{"formula": "diamond (carbon)", "case": "sodium at a substitutional site (Na_{C}), charge 0, spin 3/2, about Td symmetry, nucleus: C with 4 C at 1.52 to 1.55 Å, 2.28 Å from the atom with the most spin, mean of 12 alike", "xc": "DD-PBE0 on HSE06 geometries", "isotropic ¹³C hyperfine coupling a [MHz]": 11.8, "axial ¹³C hyperfine coupling b (A∥ = a + 2b) [MHz]": 1.60, "net spin on the atom (in its Voronoi cell) [electrons]": 0.037}